Calculated properties

1. HgSnS2 (space group R3m): rev-vdW-DF2 (remark: doubtful) orientationally averaged effective hole mass (harmonic average) 0.732 m0
2. ordered PtGe0.5Si0.5 (space group P2_1/m), (001)-plane biaxial strain: +1%: r2SCAN D(E) averaged from about 0.2 eV below to about 0.2 eV above EF 0.230 states/eV per atom
3. NaLiBi2O6 (space group R3): PBE0 calculated smallest valence-to-conduction band gap at the same k-point 2.337 eV
4. PdSeS (space group P21/c), +1% uniaxial strain along [001]: rVV10 softest optical mode frequency at q = 0 (negative if unstable) 27.97 cm⁻¹
5. SnGe2SiO8 (space group Pmmm): PBEsol conduction-band effective mass 0.22 m0
6. CaZrPd2Pb (space group Cmmm): PBE D(E) averaged from about 0.2 eV below to about 0.2 eV above EF 0.511 states/eV per atom
7. Cd2GeSiO6 (space group R3): MACE-MPA-0 (machine-learned potential) average volume per atom 11.3 Å^3/atom
8. CuPt-ordered Ga2PAs (space group R3m), +2.25% biaxial strain in the (0001) plane: GLLB-SC conduction-band effective mass 0.07 m0
9. Hf2ZrVO8 (space group Cmmm): PBEsol net magnetic moment μ 0.08 μB/atom
10. ordered Sn0.5Ge0.5Se2 (space group P2/m), (100)-plane biaxial strain: +1.5%: vdW-DF-cx (remark: doubtful) D(E) averaged from about 0.2 eV below to about 0.2 eV above EF 0.191 states/eV per atom
11. IrNi3GeSi3 (space group R3), under an applied pressure of 4.5 GPa: PBEsol cell length a 6.414 Å, cell parameter along the c axis 7.956 Å, density 9.231 g cm⁻³, average distance from each atom to its closest neighbor 2.376 Å, mean Ni-site bond distance (CN = 13) 2.603 Å
12. NaMnBi (space group P4/nmm), +1.5% biaxial strain in (110), no Poisson relaxation: r2SCAN net magnetic moment μ 0.00 μB/atom